amorphous mixed oxide of indium, gallium and zinc in the atomic proportions 4:1:1, O atom (bonded to 2 In and 1 Ga; 2.86 Å from the defect) at an O vacancy (charge +2; the missing O was bonded to 3 In and 1 Ga; nearest metals In at 2.2 Å, In at 2.3 Å, In at 2.4 Å, Ga at 2.4 Å and In at 3.1 Å); HSE06 on r2SCAN geometries (remark: such values missed their lab check; a learned potential made the glass); C_Q (e²qQ/h) of ¹⁷O: 4.71 MHz
low-density a-InGaZnO4 (ρ = 5.53 g/cm³), O atom (bonded to 1 In, 1 Ga and 1 Zn; 3.17 Å from the defect) at an O vacancy (charge 0; the missing O was bonded to 1 In, 1 Ga and 1 Zn; nearest metals Zn at 1.4 Å, Ga at 1.7 Å, In at 1.9 Å, Zn at 2.8 Å and Zn at 3.4 Å); HSE06 on r2SCAN geometries (remark: such values missed their lab check; a learned potential made the glass); C_Q (e²qQ/h) of ¹⁷O: 6.31 MHz